Simulation summary

## Sr2TiSnO6 [C2/m], mobile electrons
HSE06+SOC results
Seebeck coefficient α for a doping density of 1e+18/cm³ at 600 K: -583 μV K⁻¹
Seebeck coefficient α for a doping density of 1e+19/cm³ at 600 K: -388 μV K⁻¹
Seebeck coefficient α for a doping density of 1e+20/cm³ at 600 K: -221 μV K⁻¹
Seebeck coefficient α for a doping density of 1e+21/cm³ at 600 K: -155 μV K⁻¹

## BaMg2Sb2 [P-3m1], mobile electrons
HSE06+SOC results
Seebeck coefficient α for a doping density of 1e+18/cm³ at 600 K: -606 μV K⁻¹
Seebeck coefficient α for a doping density of 1e+19/cm³ at 600 K: -408 μV K⁻¹
Seebeck coefficient α for a doping density of 1e+20/cm³ at 600 K: -218 μV K⁻¹
Seebeck coefficient α for a doping density of 1e+21/cm³ at 600 K: -69 μV K⁻¹

## matlockite-type samarium oxychloride, mobile electrons
DFT-HSE06 results
Seebeck coefficient α for a doping density of 1e+18/cm³ at 600 K: -496 μV K⁻¹
Seebeck coefficient α for a doping density of 1e+19/cm³ at 600 K: -301 μV K⁻¹
Seebeck coefficient α for a doping density of 1e+20/cm³ at 600 K: -127 μV K⁻¹
Seebeck coefficient α for a doping density of 1e+21/cm³ at 600 K: -96 μV K⁻¹

## cubic hafnium pyrophosphate [Pa-3], mobile electrons
r2SCAN+SOC results
Seebeck coefficient α for a doping density of 1e+18/cm³ at 600 K: -681 μV K⁻¹
Seebeck coefficient α for a doping density of 1e+19/cm³ at 600 K: -483 μV K⁻¹
Seebeck coefficient α for a doping density of 1e+20/cm³ at 600 K: -288 μV K⁻¹
Seebeck coefficient α for a doping density of 1e+21/cm³ at 600 K: -109 μV K⁻¹

## orthorhombic Ca2Si [Pnma], holes
r2SCAN+SOC results
remark: The undoped crystal's own electrons and holes change the coefficient by 10 μV/K or more up to 10¹⁸ per cm³ at 600 K and up to 10¹⁹ at 900 K, and the second set's often at heavier doping and lower temperature too. Those values, of which some even have their sign reversed, hang on the gap, and on giving electrons and holes the same relaxation time. r2SCAN usually makes a gap too narrow. HSE06 gives these bands a gap of 0.71 eV
Seebeck coefficient α for a doping density of 1e+18/cm³ at 600 K: 459 μV K⁻¹
Seebeck coefficient α for a doping density of 1e+19/cm³ at 600 K: 366 μV K⁻¹
Seebeck coefficient α for a doping density of 1e+20/cm³ at 600 K: 181 μV K⁻¹
Seebeck coefficient α for a doping density of 1e+21/cm³ at 600 K: 58 μV K⁻¹

## Rb3NaBe2F8 [P-3m1], mobile electrons
HSE06+SOC results
Seebeck coefficient α for a doping density of 1e+18/cm³ at 600 K: -499 μV K⁻¹
Seebeck coefficient α for a doping density of 1e+19/cm³ at 600 K: -303 μV K⁻¹
Seebeck coefficient α for a doping density of 1e+20/cm³ at 600 K: -128 μV K⁻¹

## Bi4SnS7 [P-3m1], holes in the valence band
r2SCAN+SOC results
remark: The undoped crystal's own electrons and holes change the coefficient by 10 μV/K or more up to 10¹⁸ per cm³ at 300 K, up to 10²⁰ at 600 K and up to 10²⁰ at 900 K, and the second set's often at heavier doping and lower temperature too. Those values, of which some even have their sign reversed, hang on the gap, and on giving electrons and holes the same relaxation time. r2SCAN usually makes a gap too narrow. HSE06 gives these bands a gap of 0.50 eV
Seebeck coefficient α for a doping density of 1e+18/cm³ at 600 K: -133 μV K⁻¹
Seebeck coefficient α for a doping density of 1e+19/cm³ at 600 K: -44 μV K⁻¹
Seebeck coefficient α for a doping density of 1e+20/cm³ at 600 K: 301 μV K⁻¹
Seebeck coefficient α for a doping density of 1e+21/cm³ at 600 K: 143 μV K⁻¹

## Sr3SeO6 [P21/c], holes
HSE06+SOC results
remark: The holes are so heavy that they may hop rather than move in bands, which the calculation assumes
Seebeck coefficient α for a doping density of 1e+18/cm³ at 600 K: 857 μV K⁻¹
Seebeck coefficient α for a doping density of 1e+19/cm³ at 600 K: 658 μV K⁻¹
Seebeck coefficient α for a doping density of 1e+20/cm³ at 600 K: 460 μV K⁻¹
Seebeck coefficient α for a doping density of 1e+21/cm³ at 600 K: 264 μV K⁻¹

## SrZn(OH)4·H2O [P-1], holes in the valence band
HSE06+SOC results
remark: The holes are so heavy that they may hop rather than move in bands, which the calculation assumes
Seebeck coefficient α for a doping density of 1e+18/cm³ at 600 K: 823 μV K⁻¹
Seebeck coefficient α for a doping density of 1e+19/cm³ at 600 K: 625 μV K⁻¹
Seebeck coefficient α for a doping density of 1e+20/cm³ at 600 K: 427 μV K⁻¹
Seebeck coefficient α for a doping density of 1e+21/cm³ at 600 K: 229 μV K⁻¹

## hexagonal Rb3Sb [P63/mmc], holes
r2SCAN+SOC results
remark: The undoped crystal's own electrons and holes change the coefficient by 10 μV/K or more up to 10¹⁹ per cm³ at 600 K and up to 10²⁰ at 900 K, and the second set's often at heavier doping and lower temperature too. Those values, of which some even have their sign reversed, hang on the gap, and on giving electrons and holes the same relaxation time. r2SCAN usually makes a gap too narrow. HSE06 gives these bands a gap of 0.59 eV
Seebeck coefficient α for a doping density of 1e+18/cm³ at 600 K: -296 μV K⁻¹
Seebeck coefficient α for a doping density of 1e+19/cm³ at 600 K: 195 μV K⁻¹
Seebeck coefficient α for a doping density of 1e+20/cm³ at 600 K: 391 μV K⁻¹
Seebeck coefficient α for a doping density of 1e+21/cm³ at 600 K: 196 μV K⁻¹

## Mg6SeS5 [C2/m], mobile electrons
r2SCAN+SOC results
Seebeck coefficient α for a doping density of 1e+18/cm³ at 600 K: -546 μV K⁻¹
Seebeck coefficient α for a doping density of 1e+19/cm³ at 600 K: -350 μV K⁻¹
Seebeck coefficient α for a doping density of 1e+20/cm³ at 600 K: -166 μV K⁻¹
Seebeck coefficient α for a doping density of 1e+21/cm³ at 600 K: -49 μV K⁻¹

## MgZrPt2Sb2 [I-42d], holes in the valence band
HSE06+SOC results
Seebeck coefficient α for a doping density of 1e+18/cm³ at 600 K: 437 μV K⁻¹
Seebeck coefficient α for a doping density of 1e+19/cm³ at 600 K: 273 μV K⁻¹
Seebeck coefficient α for a doping density of 1e+20/cm³ at 600 K: 140 μV K⁻¹

## InAlN2 [Pna21], mobile electrons
HSE06+SOC results
Seebeck coefficient α for a doping density of 1e+18/cm³ at 600 K: -398 μV K⁻¹
Seebeck coefficient α for a doping density of 1e+19/cm³ at 600 K: -208 μV K⁻¹
Seebeck coefficient α for a doping density of 1e+20/cm³ at 600 K: -69 μV K⁻¹

## InTeSe3 [P21/m], mobile electrons
HSE06+SOC results
Seebeck coefficient α for a doping density of 1e+18/cm³ at 600 K: 6 μV K⁻¹
Seebeck coefficient α for a doping density of 1e+19/cm³ at 600 K: 6 μV K⁻¹
Seebeck coefficient α for a doping density of 1e+20/cm³ at 600 K: 4 μV K⁻¹
Seebeck coefficient α for a doping density of 1e+21/cm³ at 600 K: -7 μV K⁻¹

## BaGa2Se2S2 [Cccm], electrons
r2SCAN+SOC results
Seebeck coefficient α for a doping density of 1e+18/cm³ at 600 K: -477 μV K⁻¹
Seebeck coefficient α for a doping density of 1e+19/cm³ at 600 K: -283 μV K⁻¹
Seebeck coefficient α for a doping density of 1e+20/cm³ at 600 K: -119 μV K⁻¹
Seebeck coefficient α for a doping density of 1e+21/cm³ at 600 K: -49 μV K⁻¹

## lanthanum fluorocarbonate (La(CO3)F) [P-62m], holes in the valence band
r2SCAN+SOC results
Seebeck coefficient α for a doping density of 1e+18/cm³ at 600 K: 830 μV K⁻¹
Seebeck coefficient α for a doping density of 1e+19/cm³ at 600 K: 632 μV K⁻¹
Seebeck coefficient α for a doping density of 1e+20/cm³ at 600 K: 434 μV K⁻¹
Seebeck coefficient α for a doping density of 1e+21/cm³ at 600 K: 234 μV K⁻¹

## HfZrSeS5 [Pm], mobile electrons
HSE06+SOC results
Seebeck coefficient α for a doping density of 1e+18/cm³ at 600 K: -632 μV K⁻¹
Seebeck coefficient α for a doping density of 1e+19/cm³ at 600 K: -434 μV K⁻¹
Seebeck coefficient α for a doping density of 1e+20/cm³ at 600 K: -244 μV K⁻¹
Seebeck coefficient α for a doping density of 1e+21/cm³ at 600 K: -88 μV K⁻¹

## Sn2SiS4 [P21/c], electrons
HSE06+SOC results
Seebeck coefficient α for a doping density of 1e+18/cm³ at 600 K: -660 μV K⁻¹
Seebeck coefficient α for a doping density of 1e+19/cm³ at 600 K: -462 μV K⁻¹
Seebeck coefficient α for a doping density of 1e+20/cm³ at 600 K: -267 μV K⁻¹
Seebeck coefficient α for a doping density of 1e+21/cm³ at 600 K: -91 μV K⁻¹

## InGaS3 [Cmc21], electrons
HSE06+SOC results
Seebeck coefficient α for a doping density of 1e+18/cm³ at 600 K: -406 μV K⁻¹
Seebeck coefficient α for a doping density of 1e+19/cm³ at 600 K: -216 μV K⁻¹
Seebeck coefficient α for a doping density of 1e+20/cm³ at 600 K: -85 μV K⁻¹

## Hg3ZnS4 [P-43m], holes
r2SCAN+SOC results
remark: The undoped crystal's own electrons and holes change the coefficient by 10 μV/K or more up to 10¹⁹ per cm³ at 600 K and up to 10¹⁹ at 900 K, and the second set's often at heavier doping and lower temperature too. Those values, of which some even have their sign reversed, hang on the gap, and on giving electrons and holes the same relaxation time. r2SCAN usually makes a gap too narrow. HSE06 gives these bands a gap of 1.04 eV
Seebeck coefficient α for a doping density of 1e+18/cm³ at 600 K: 141 μV K⁻¹
Seebeck coefficient α for a doping density of 1e+19/cm³ at 600 K: 482 μV K⁻¹
Seebeck coefficient α for a doping density of 1e+20/cm³ at 600 K: 299 μV K⁻¹
Seebeck coefficient α for a doping density of 1e+21/cm³ at 600 K: 123 μV K⁻¹

## barium metaphosphate (BaP2O6) [P212121], mobile electrons
HSE06+SOC results
Seebeck coefficient α for a doping density of 1e+18/cm³ at 600 K: -489 μV K⁻¹
Seebeck coefficient α for a doping density of 1e+19/cm³ at 600 K: -294 μV K⁻¹
Seebeck coefficient α for a doping density of 1e+20/cm³ at 600 K: -122 μV K⁻¹

## tin monoxide (SnO) [Pbcm], mobile electrons
r2SCAN+SOC results
Seebeck coefficient α for a doping density of 1e+18/cm³ at 600 K: -609 μV K⁻¹
Seebeck coefficient α for a doping density of 1e+19/cm³ at 600 K: -412 μV K⁻¹
Seebeck coefficient α for a doping density of 1e+20/cm³ at 600 K: -225 μV K⁻¹
Seebeck coefficient α for a doping density of 1e+21/cm³ at 600 K: -81 μV K⁻¹

## ScIn(BO3)2 [R-3], holes in the valence band
r2SCAN+SOC results
Seebeck coefficient α for a doping density of 1e+18/cm³ at 600 K: 772 μV K⁻¹
Seebeck coefficient α for a doping density of 1e+19/cm³ at 600 K: 574 μV K⁻¹
Seebeck coefficient α for a doping density of 1e+20/cm³ at 600 K: 376 μV K⁻¹
Seebeck coefficient α for a doping density of 1e+21/cm³ at 600 K: 188 μV K⁻¹

## Sb2O(SO4)(TeO3) [P-1], holes in the valence band
HSE06+SOC results
Seebeck coefficient α for a doping density of 1e+18/cm³ at 600 K: 685 μV K⁻¹
Seebeck coefficient α for a doping density of 1e+19/cm³ at 600 K: 487 μV K⁻¹
Seebeck coefficient α for a doping density of 1e+20/cm³ at 600 K: 294 μV K⁻¹
Seebeck coefficient α for a doping density of 1e+21/cm³ at 600 K: 125 μV K⁻¹

## HfAuGa [P-6m2], mobile electrons
r2SCAN+SOC results
remark: The undoped crystal's own electrons and holes change the coefficient by 10 μV/K or more up to 10²¹ per cm³ at 300 K, up to 10²¹ at 600 K and up to 10²¹ at 900 K, and the second set's often at heavier doping and lower temperature too. Those values hang on the overlap, and on giving electrons and holes the same relaxation time. HSE06 gives these bands no gap
Seebeck coefficient α for a doping density of 1e+18/cm³ at 600 K: -17 μV K⁻¹
Seebeck coefficient α for a doping density of 1e+19/cm³ at 600 K: -18 μV K⁻¹
Seebeck coefficient α for a doping density of 1e+20/cm³ at 600 K: -18 μV K⁻¹
Seebeck coefficient α for a doping density of 1e+21/cm³ at 600 K: -21 μV K⁻¹

## Ba3SnTeS4 [Cmcm], holes
HSE06+SOC results
Seebeck coefficient α for a doping density of 1e+18/cm³ at 600 K: 706 μV K⁻¹
Seebeck coefficient α for a doping density of 1e+19/cm³ at 600 K: 508 μV K⁻¹
Seebeck coefficient α for a doping density of 1e+20/cm³ at 600 K: 314 μV K⁻¹
Seebeck coefficient α for a doping density of 1e+21/cm³ at 600 K: 130 μV K⁻¹

## Sr3Sc2TeO9 [P-3m1], electrons
HSE06+SOC results
Seebeck coefficient α for a doping density of 1e+18/cm³ at 600 K: -601 μV K⁻¹
Seebeck coefficient α for a doping density of 1e+19/cm³ at 600 K: -406 μV K⁻¹
Seebeck coefficient α for a doping density of 1e+20/cm³ at 600 K: -233 μV K⁻¹
Seebeck coefficient α for a doping density of 1e+21/cm³ at 600 K: -122 μV K⁻¹

## Ba2Zn2O2TeSe [P3m1], holes
HSE06+SOC results
Seebeck coefficient α for a doping density of 1e+18/cm³ at 600 K: 483 μV K⁻¹
Seebeck coefficient α for a doping density of 1e+19/cm³ at 600 K: 285 μV K⁻¹
Seebeck coefficient α for a doping density of 1e+20/cm³ at 600 K: 98 μV K⁻¹

## ZnBeS2 [I-42d], holes in the valence band
HSE06+SOC results
Seebeck coefficient α for a doping density of 1e+18/cm³ at 600 K: 678 μV K⁻¹
Seebeck coefficient α for a doping density of 1e+19/cm³ at 600 K: 480 μV K⁻¹
Seebeck coefficient α for a doping density of 1e+20/cm³ at 600 K: 288 μV K⁻¹
Seebeck coefficient α for a doping density of 1e+21/cm³ at 600 K: 123 μV K⁻¹

## Cu2MgSnTe4 [I-42m], mobile electrons
r2SCAN+SOC results
remark: The undoped crystal's own electrons and holes change the coefficient by 10 μV/K or more up to 10¹⁹ per cm³ at 600 K and up to 10²⁰ at 900 K, and the second set's often at heavier doping and lower temperature too. Those values hang on the gap, and on giving electrons and holes the same relaxation time. r2SCAN usually makes a gap too narrow. HSE06 gives these bands a gap of 0.75 eV
Seebeck coefficient α for a doping density of 1e+18/cm³ at 600 K: -136 μV K⁻¹
Seebeck coefficient α for a doping density of 1e+19/cm³ at 600 K: -272 μV K⁻¹
Seebeck coefficient α for a doping density of 1e+20/cm³ at 600 K: -145 μV K⁻¹
Seebeck coefficient α for a doping density of 1e+21/cm³ at 600 K: -67 μV K⁻¹

## Cs2Li3I5 [C2/m], electrons
r2SCAN+SOC results
Seebeck coefficient α for a doping density of 1e+18/cm³ at 600 K: -557 μV K⁻¹
Seebeck coefficient α for a doping density of 1e+19/cm³ at 600 K: -360 μV K⁻¹
Seebeck coefficient α for a doping density of 1e+20/cm³ at 600 K: -173 μV K⁻¹
Seebeck coefficient α for a doping density of 1e+21/cm³ at 600 K: -42 μV K⁻¹

## Zr2Ni2AlSb [I-42d], holes in the valence band
r2SCAN+SOC results
remark: The undoped crystal's own electrons and holes change the coefficient by 10 μV/K or more up to 10¹⁹ per cm³ at 600 K and up to 10²⁰ at 900 K, and the second set's often at heavier doping and lower temperature too. Those values, of which some even have their sign reversed, hang on the gap, and on giving electrons and holes the same relaxation time. HSE06 gives these bands a gap of 0.71 eV
Seebeck coefficient α for a doping density of 1e+18/cm³ at 600 K: 115 μV K⁻¹
Seebeck coefficient α for a doping density of 1e+19/cm³ at 600 K: 572 μV K⁻¹
Seebeck coefficient α for a doping density of 1e+20/cm³ at 600 K: 392 μV K⁻¹
Seebeck coefficient α for a doping density of 1e+21/cm³ at 600 K: 201 μV K⁻¹